Calculated properties

[DFT (PBEsol)] Pt5NiCu6 (Immm), neutral Cu vacancy (next to 4 Cu, 1 Ni and 7 Pt), 36-atom cell: average DOS within approximately ±0.4 eV of the Fermi level = 1.257 states/eV per atom, near-EF spin polarization = -4.07 %, M_tot per cell = 0.664 μ_B, highest spin moment of any atom = 0.175 μ_B
[r2SCAN+D3(BJ)] orthorhombic Au1 La5 Sn2 (Pbam), Sb replacing Sn, 25% Sb doping: average DOS within approximately ±0.4 eV of the Fermi level = 0.942 states/eV per atom
[r2SCAN+D3(BJ)] tetragonal Hf3 Si2 (P4/mbm), Ir replacing Si, substituted fraction x = 1/12: average DOS within approximately ±0.4 eV of the Fermi level = 0.635 states/eV per atom
[DFT (r2SCAN)] cubic ordered Hf₀.₅Zr₀.₅Zn₂ (F4̄3m), Ti replacing Hf, substituted fraction x = 1/4 (remark: doubtful): average DOS within approximately ±0.4 eV of the Fermi level = 0.443 states/eV per atom, M_tot per cell = 8.979 μ_B, highest spin moment of any atom = 1.521 μ_B
[DFT (PBEsol)] hexagonal Fe1 In2 Ti6 (P6̄2m), neutral antisite Fe on the In sublattice, supercell of 27 atoms: average DOS within approximately ±0.4 eV of the Fermi level = 1.267 states/eV per atom
[r2SCAN+rVV10] D024 TiPd3 (P63/mmc), Pt substituting for Ti (site 1 of 2), 1 in 12: average DOS within approximately ±0.4 eV of the Fermi level = 0.380 states/eV per atom
[DFT (PBEsol)] LiRuPb2O6 (P21/c), Cl substituting for O (site 3 of 3), 1 in 24: average DOS within approximately ±0.4 eV of the Fermi level = 0.372 states/eV per atom, near-EF spin polarization = 12.89 %, M_tot per cell = 4.084 μ_B, highest spin moment of any atom = 0.704 μ_B
[rVV10] trigonal ordered PtS₀.₈Se₀.₆Te₀.₆ (P3m1), neutral antisite Te on the S sublattice (site 3 of 4), supercell of 45 atoms: average DOS within approximately ±0.4 eV of the Fermi level = 0.322 states/eV per atom
[v2-sregTM] tetragonal In1 Mg2 Rh3 (P4/mmm): average DOS within approximately ±0.4 eV of the Fermi level = 0.451 states/eV per atom
[hybrid DFT (HSE06)] trigonal Bi1 Ge2 In1 Te5 (P3m1), Si replacing In, substituted fraction x = 1/4: average DOS within approximately ±0.4 eV of the Fermi level = 0.168 states/eV per atom
[DFT (r2SCAN)] tetragonal Ga1 Pd14 V1 (P4/mmm), neutral antisite Ga on the Pd sublattice (site 5 of 5), supercell of 32 atoms: average DOS within approximately ±0.4 eV of the Fermi level = 0.885 states/eV per atom
[PBEsol+D3(BJ)] trigonal copper germanium selenide (P31m), Bi replacing Ge, substituted fraction x = 1/6: average DOS within approximately ±0.4 eV of the Fermi level = 0.396 states/eV per atom
[r2SCAN+rVV10] cubic Fe3 Pt1 (Pm3̄n), neutral Pt vacancy, supercell of 32 atoms: average DOS within approximately ±0.4 eV of the Fermi level = 0.601 states/eV per atom, near-EF spin polarization = -55.39 %, M_tot per cell = 73.16 μ_B, highest spin moment of any atom = 3.063 μ_B
[hybrid DFT (HSE06)] hexagonal C2 Ga1 Ta4 Zn1 (P6̄m2), Ge replacing Ga, substituted fraction x = 1/4: average DOS within approximately ±0.4 eV of the Fermi level = 0.302 states/eV per atom
[AM05] Ti5Sn3 (P63/mcm): average DOS within approximately ±0.4 eV of the Fermi level = 0.969 states/eV per atom
[DFT (r2SCAN)] milotaite (PdSbSe), neutral Sb vacancy, supercell of 24 atoms: average DOS within approximately ±0.4 eV of the Fermi level = 0.454 states/eV per atom
[TM] tetragonal Ir1 Rh2 Zn1 (I4/mmm), Pt replacing Ir, substituted fraction x = 1/8: average DOS within approximately ±0.4 eV of the Fermi level = 0.799 states/eV per atom
[rev-vdW-DF2] monoclinic Sb2 Sc3 Te1 (C2/m), Sn replacing Sb, substituted fraction x = 1/10: average DOS within approximately ±0.4 eV of the Fermi level = 0.397 states/eV per atom
[AM05] rhombohedral Al2 Cu3 Ni3 (R3m), neutral Al vacancy (8-fold site), supercell of 32 atoms: average DOS within approximately ±0.4 eV of the Fermi level = 0.588 states/eV per atom
[DFT (PBEsol)] rhombohedral Mg1 O6 Rh1 Sr2 (R3̄), S replacing O, substituted fraction x = 1/18 (remark: not the ground state; doubtful: the cell isn't fully relaxed): average DOS within approximately ±0.4 eV of the Fermi level = 0.466 states/eV per atom, near-EF spin polarization = 2.82 %, M_tot per cell = 2.562 μ_B, highest spin moment of any atom = 1.075 μ_B
[hybrid DFT (HSE06)] tetragonal Ga1 Mn1 V1 (I4mm), neutral Ga vacancy, supercell of 27 atoms: average DOS within approximately ±0.4 eV of the Fermi level = 0.489 states/eV per atom
[DFT (r2SCAN)] Cu4GaGe (Imma), Pt substituting for Cu (next to 7 Cu, 4 Ga and 1 Ge), 12.5% Pt (remark: doubtful: the cells may differ in a second way, such as a distortion that only some of them made, so their differences needn't come from the stated change): average DOS within approximately ±0.4 eV of the Fermi level = 0.241 states/eV per atom
[r2SCAN+SOC] CrB-type yttrium monosilicide (Cmcm), Zr replacing Y, substituted fraction x = 1/16: average DOS within approximately ±0.4 eV of the Fermi level = 0.484 states/eV per atom
[DFT (r2SCAN)] hexagonal Al3 Hf2 Ir1 (P6₃/mmc), neutral antisite Al on the Ir sublattice, supercell of 36 atoms: average DOS within approximately ±0.4 eV of the Fermi level = 0.685 states/eV per atom
[DFT (PBEsol)] orthorhombic B1 Cr1 W1 (Immm), neutral W vacancy, supercell of 30 atoms: average DOS within approximately ±0.4 eV of the Fermi level = 0.548 states/eV per atom
[r2SCAN+D4] monoclinic La2 Te5 (P2₁/m), P replacing Te (site 5 of 5), substituted fraction x = 1/20: average DOS within approximately ±0.4 eV of the Fermi level = 0.208 states/eV per atom
[hybrid DFT (HSE06)] hexagonal Bi1 Mg15 (P6̄m2): average DOS within approximately ±0.4 eV of the Fermi level = 0.362 states/eV per atom
[DFT (LDA)] rhombohedral Al2 C5 Hf2 Ti2 (R3̄m), B replacing C (5-fold site), substituted fraction x = 1/15: average DOS within approximately ±0.4 eV of the Fermi level = 0.197 states/eV per atom
[mBEEF] monoclinic Al5 Ti2 Zr1 (C2/m), neutral Zr vacancy, supercell of 32 atoms: average DOS within approximately ±0.4 eV of the Fermi level = 0.511 states/eV per atom
[DFT (LDA)] tetragonal N3 Y1 Zr2 (I4/mmm), C replacing N (next to 1 Y and 5 Zr), substituted fraction x = 1/15: average DOS within approximately ±0.4 eV of the Fermi level = 0.247 states/eV per atom
[DFT (r2SCAN)] La2Au6Al (P-3m1), neutral Au-on-La antisite, 27-atom cell: average DOS within approximately ±0.4 eV of the Fermi level = 0.358 states/eV per atom
[hybrid DFT (HSE06)] RhCo3 (P63/mmc), Fe substituting for Co, 1 in 18: average DOS within approximately ±0.4 eV of the Fermi level = 0.368 states/eV per atom, near-EF spin polarization = -40.60 %, M_tot per cell = 42.57 μ_B, highest spin moment of any atom = 3.361 μ_B